Ca3CuGa3Sn2 (P-62m) by optB88-vdW -> calculated band gap 0.0 eV